First-principles data

## Bi1 Rb1 Se2 (R-3m)
HSE results
calculated E_g (direct): 2.10 eV

## Nb7 Rh6 (R-3m)
r²SCAN results
calculated density: 10.04 g cm⁻³
formation energy ΔE_cp relative to the most competing phases: 17 meV atom⁻¹
E_coh per atom: 6.39 eV per atom
density of states at the Fermi level: 0.88 per eV per atom

## B2 Cr1 Fe1 O6 (R-3)
r²SCAN results
mean sound velocity (Debye average): 5.65 km s⁻¹
max. P-wave velocity V_P over all directions: 10.28 km s⁻¹
minimum acoustic velocity v_min over all propagation directions: 4.44 km s⁻¹
characteristic acoustic impedance of the polycrystalline material: 38.9 MRayl
minimum lattice thermal conductivity at 300 K (Cahill model): 1.68 W m-1 K-1

## Ag3 Cl10 Co2 (R-3)
r2SCAN+U results
calculated density: 2.94 g cm⁻³
formation energy ΔE_cp relative to the most competing phases: 110 meV atom⁻¹

## I4 S1 Se8 V4 (P4/nmm)
r2SCAN+rVV10 results
largest atomic magnetic moment: 1.38 μ_B
magnetisation μ_0M: 0.00 T
FM stabilisation energy against the most favourable competing order: -52 meV per magnetic atom

## (SBr2)(POBr2Cl) (P21/m)
r2SCAN+D4 results
calculated E_g (direct): 1.67 eV

## Ni2 Rb1 S3 (R-3m)
r²SCAN results
calculated density: 3.88 g cm⁻³
formation energy ΔE_cp relative to the most competing phases: 13 meV atom⁻¹
E_coh per atom: 3.91 eV per atom

## Ca1 Gd1 Ge2 Zn2 (P-3m1)
r²SCAN results
bulk modulus B: 68 GPa

## palladium(IV) fluoride (R3)
HSE results
calculated E_g (direct): 2.97 eV

## BaGa2Te4 (P4/nbm)
r2SCAN+rVV10 results
calculated density: 5.38 g cm⁻³
formation energy ΔE_cp relative to the most competing phases: -48 meV atom⁻¹
E_coh per atom: 3.55 eV per atom

## As1 Er1 Pt1 (P6_3mc)
GGA-PBE results
V/N: 20.0 Å^3/atom

## Lu2 O5 Pt1 Sr1 (P4/mbm)
r2SCAN+rVV10 results
V/N: 12.9 Å^3/atom